r²SCAN+rVV10 run on BaIrGe (P4/nmm) finished: G-modulus = 22.7 GPa, Young's modulus = 55.6 GPa, Poisson ratio (ν) = 0.23, ρ_calc = 7.89 g/cm^3, bulk modulus of elasticity = 24.2 GPa, Ranganathan–Ostoja-Starzewski anisotropy index = 5.4
DFT-r2SCAN run on Ta6CoSn2 (P-62m) finished: G-modulus = 74.4 GPa, Young's modulus = 197 GPa, Poisson ratio (ν) = 0.32, ρ_calc = 14.2 g/cm^3, bulk modulus of elasticity = 187 GPa, Ranganathan–Ostoja-Starzewski anisotropy index = 0.04
DFT-r2SCAN run on MoRh2Pt (Amm2) finished: G-modulus = 116 GPa, Young's modulus = 308 GPa, Poisson ratio (ν) = 0.32, ρ_calc = 14.3 g/cm^3, bulk modulus of elasticity = 292 GPa, Ranganathan–Ostoja-Starzewski anisotropy index = 0.12
DFT-r2SCAN run on BaSnN2 (I-42d) finished: G-modulus = 34.8 GPa, Young's modulus = 92.4 GPa, Poisson ratio (ν) = 0.33, ρ_calc = 6.36 g/cm^3, bulk modulus of elasticity = 79.4 GPa, Ranganathan–Ostoja-Starzewski anisotropy index = 1.9